Relaxed structures from a DFT study of the reaction Ni(tmeda)Cl2* → NiCl2* + tmeda* on Al/Ni-terminated NiAl(110) precovered with 6.1 Cl per nm²

They can include metastable forms and reference structures, such as a clean host or a free molecule. Learned potentials proposed many of the starting structures, and made any amorphous part.

A slab (Al56Cl10Ni56), relaxed in rev-vdW-DF2 with the first 56 atoms held:
122
Lattice="14.112 0 0 -4.704 11.6418 0 0 0 27.5" pbc="T T F"
Ni 0 0 6
Ni 7.056 0 6
Al 4.704 0.832 6
Al 11.76 0.832 6
Ni 2.352 1.663 6
Ni 9.408 1.663 6
Al 0 2.495 6
Al 7.056 2.495 6
Ni 4.704 3.326 6
Ni 11.76 3.326 6
Al 2.352 4.158 6
Al 9.408 4.158 6
Ni 0 4.989 6
Ni 7.056 4.989 6
Al -2.352 5.821 6
Al 4.704 5.821 6
Ni 2.352 6.652 6
Ni 9.408 6.652 6
Al 0 7.484 6
Al 7.056 7.484 6
Ni -2.352 8.316 6
Ni 4.704 8.316 6
Al 2.352 9.147 6
Al 9.408 9.147 6
Ni 0 9.979 6
Ni 7.056 9.979 6
Al -2.352 10.81 6
Al 4.704 10.81 6
Ni 3.528 0 8.037
Ni 10.584 0 8.037
Al 1.176 0.832 8.037
Al 8.232 0.832 8.037
Ni 5.88 1.663 8.037
Ni 12.936 1.663 8.037
Al 3.528 2.495 8.037
Al 10.584 2.495 8.037
Ni 1.176 3.326 8.037
Ni 8.232 3.326 8.037
Al -1.176 4.158 8.037
Al 5.88 4.158 8.037
Ni 3.528 4.989 8.037
Ni 10.584 4.989 8.037
Al 1.176 5.821 8.037
Al 8.232 5.821 8.037
Ni -1.176 6.652 8.037
Ni 5.88 6.652 8.037
Al 3.528 7.484 8.037
Al 10.584 7.484 8.037
Ni 1.176 8.316 8.037
Ni 8.232 8.316 8.037
Al -1.176 9.147 8.037
Al 5.88 9.147 8.037
Ni -3.528 9.979 8.037
Ni 3.528 9.979 8.037
Al 1.176 10.81 8.037
Al 8.232 10.81 8.037
Al 4.696 0.832 10.043
Al 11.77 0.842 10.017
Al 0.005 2.5 10.038
Al 7.026 2.476 10.019
Al 2.346 4.168 10.042
Al 4.688 5.817 10.04
Al 11.746 5.818 10.044
Al 0.005 7.496 9.985
Al 7.06 7.488 10.03
Al 2.346 9.135 10.029
Al 9.425 9.168 10.032
Ni 0.001 9.987 10.006
Al -2.333 10.827 10.028
Ni 0.025 0.007 10.142
Ni 2.333 1.688 10.056
Ni 9.399 1.68 10.133
Ni 4.679 3.32 10.1
Ni 11.762 3.325 10.148
Al 9.425 4.167 10.062
Ni 0.006 4.996 10.081
Ni 7.057 4.979 10.117
Ni 2.356 6.639 10.12
Ni 9.409 6.671 10.116
Ni -2.345 8.332 10.087
Ni 7.046 9.998 10.141
Al 4.685 10.792 10.054
Ni 2.335 11.619 10.091
Ni 4.704 8.29 10.165
Ni 12.905 1.72 11.926
Ni 8.203 3.304 11.898
Ni -1.133 6.708 11.871
Ni 5.861 6.671 11.921
Ni 1.129 8.286 11.918
Ni 8.306 8.298 11.908
Ni -3.463 10.033 11.932
Ni 5.939 11.637 11.901
Ni 5.871 1.556 11.992
Ni 1.226 3.304 11.956
Ni 3.544 4.899 11.993
Ni 10.573 5.082 12.048
Ni 3.388 9.961 11.976
Ni -1.165 11.627 11.963
Al 8.232 0.771 12.126
Al -1.187 4.223 12.144
Al 5.832 4.159 12.116
Al 1.239 0.827 12.22
Al 3.521 2.421 12.164
Al 10.575 2.513 12.234
Al 8.246 5.83 12.178
Al 1.141 5.869 12.199
Al 3.493 7.476 12.23
Al 10.638 7.494 12.2
Al -1.123 9.157 12.206
Al 5.878 9.159 12.208
Al 1.105 10.761 12.207
Al 8.262 10.846 12.198
Cl 6.788 2.896 13.854
Cl 9.721 0.76 13.985
Cl 13.727 0.906 14.014
Cl 0.309 4.23 13.978
Cl 3.114 5.977 14.034
Cl 6.835 6.159 14.014
Cl 4.322 9.159 14.018
Cl 7.734 9.35 13.969
Cl 10.878 3.967 14.09
Cl -2.979 8.897 14.054
